Computed values

With r2SCAN, we obtain for the (12$\bar{3}$0) facet of hexagonal Al1 Mn1 S7 Y3 (P6$_{3}$) (terminated by 2 S, with S beneath) a moment within spheres of topmost atoms (Mn) of 4.08 μB.
With r2SCAN, we obtain for Ce$_3$CI$_5$ (001) (P$\bar{1}$) (top layer I, then I and I) a moment within spheres of topmost atoms (Ce) of 1.16 μB.
Calculations on hcp Sc (10$\bar{1}$0) (top layer Sc, then Sc) with r2SCAN yield a moment within spheres of topmost atoms (Sc) of 0.34 μB.
Calculations on the (110) surface of Gd3ScO (Pm-3m) (ending in half a plane of Gd over GdScO) with r2SCAN yield a moment within spheres of topmost atoms (Gd) of 7.02 μB and a moment within spheres of topmost atoms (Sc) of 0.53 μB.
With r2SCAN+rVV10, we obtain for C$_{22}$H$_{18}$CuLu$_2$N$_2$O$_{18}$ (01$\bar{1}$) (P$\bar{1}$) (top layer H (out of CH), then 3 H (out of CH$_4$), C, CH (out of CH$_4$), C (out of CH) and H) a moment within spheres of topmost atoms (Cu) of 0.67 μB.
Calculations on Gd$_2$CuO$_4$ (100) (Cmce) (top layer half a layer of CuO$_2$, then Gd) with r2SCAN yield a moment within spheres of topmost atoms (Cu) of 0.42 μB and a moment within spheres of topmost atoms (Gd) of 6.83 μB.
With r2SCAN, we obtain for Ba$_3$GaO$_5$ (101) (I4/mcm) (top layer half a layer of O, then Ba) a moment within spheres of topmost atoms (O) of 0.84 μB.
Calculations on Ag$_3$AuF$_{12}$ (1$\bar{1}$0) (P$\bar{1}$) (top layer F, then F and F) with r2SCAN yield a moment within spheres of topmost atoms (Ag) of 0.18 μB.